DFT results

When CoIr2Sc3 (Cmmm) is calculated with HSE06, the density of states within about 0.4 eV of the Fermi energy is 0.212 states/eV per atom, the spin polarization ratio near the Fermi energy is 17.09 % and the maximum local spin moment is 1.515 μ_B.

When substitutional Pt on the Ta site in L12 Co3Ta (site fraction 1/8) is calculated with r2SCAN+rVV10, the ΔE_sub is 0.7 eV.

We ran PBEsol on Nb5Ta4Ti (P4/mmm) (remark: without LO-TO splitting) and found that its highest-frequency Γ mode without LO–TO splitting is 212 1/cm.

When Se substituting for Br in SnZrBr6 (R-3) (1 in 24) is calculated with r2SCAN, the calculated largest gap near EF is 1.123 eV and the calculated E_gap (HOMO-LUMO) is 0.463 eV.

We ran r2SCAN on Pb substituting for Ga (site 2 of 3) in MnGa (R-3m) (1 in 13) and found that its a is 12.86 Å, its c lattice constant is 8.033 Å, its ⟨dNN⟩ (dopant site, 13-fold coordination) is 2.956 Å and its ΔV_atom/V_atom is 3.980 %.

We ran PBEsol on substitutional Sb on the Ti site in N4Ti2Zr (Cmcm) (site fraction 1/12) and found that its ΔE_sub is 5.2 eV.

We ran HISS on substitutional Pb on the Bi site in Bi2GeRh3 (Cm) (site fraction 1/12) and found that its density of states within about 0.4 eV of the Fermi energy is 0.377 states/eV per atom.

When an isolated sheet of tin monoarsenide (R3m) (2L) is calculated with rVV10, the EA is 4.7 eV.